{"formula": "ReMo2S4SeTe", "sg": "Cm", "xc": "rVV10", "DOS near E_F (about ±0.4 eV) [states/eV per atom]": 0.599, "mixing enthalpy with respect to Cm Mo3S4SeTe and Cm Re3S4SeTe [meV per atom]": 21.67}
{"formula": "Ca3Lu2Rh6Y", "sg": "Cmmm, no. 65", "xc": "BEEF-vdW", "DOS near E_F (about ±0.4 eV) [states/eV per atom]": 0.381}
{"formula": "AsGa2In2NP2", "sg": "Pmm2, no. 25", "xc": "rSCAN", "DOS near E_F (about ±0.4 eV) [states/eV per atom]": 0.027}
{"formula": "CN5Nb5Ru", "sg": "P3m1, no. 156", "xc": "GGA-PBEsol", "DOS near E_F (about ±0.4 eV) [states/eV per atom]": 0.524}
{"formula": "HfScTi2P2", "sg": "P4mm", "xc": "r2SCAN+SOC", "DOS near E_F (about ±0.4 eV) [states/eV per atom]": 0.551, "mixing enthalpy with respect to P4/nmm ScTiP and P4/nmm HfTiP [meV per atom]": -2.525}
{"formula": "HfMgNi2", "sg": "Immm, no. 71", "xc": "GGA-PBEsol", "DOS near E_F (about ±0.4 eV) [states/eV per atom]": 0.681, "highest Γ-point phonon frequency of the simulation cell [cm⁻¹]": 304.4}
{"formula": "RuV2", "sg": "C2/m, no. 12", "xc": "mBEEF", "DOS near E_F (about ±0.4 eV) [states/eV per atom]": 0.736}
{"formula": "CoSi", "sg": "Pnma, no. 62", "xc": "DFT-LDA", "DOS near E_F (about ±0.4 eV) [states/eV per atom]": 0.544}